DFT results

Formula; Symmetry; Functional; Volume [Å^3/atom]
Mo6CuPt; Pm-3; HSE06; 14.9